When vanadium on the titanium site in tetragonal strontium titanium trioxide (charge 0, spin 1/2, about C1 symmetry, nucleus: Ti with 6 O at 1.87 to 2.05 Å, 3.87 Å from the atom with the most spin, mean of 2 alike) is calculated with PBEsol on HSE06 geometries (remark: not checked against measurements; some of the distortion may be the host's own), the quadrupole coupling eQVzz/h of ⁴⁷Ti is 3.86 MHz.